GGA-PBEsol run on Sc2Pt4AlGe (space group Amm2) finished: K0 = 170 GPa
r²SCAN+rVV10 run on WMo3STe7 (space group Cm), point defect Va_Te (q = 0) (site 1 of 7), relative to the pure elements, supercell of 24 atoms finished: E_f = 2.8 eV
MACE-MPA-0 (machine-learned potential) run on Y4TaN5 (space group I4), As substituting for N (6-fold site), 1 in 20 finished: energy of substitution = 3.1 eV
vdW-DF3-opt1 run on La2Au2Al (space group P4/mbm), (101) face, t_film = 10.8 Å finished: work function φ = 3.1 eV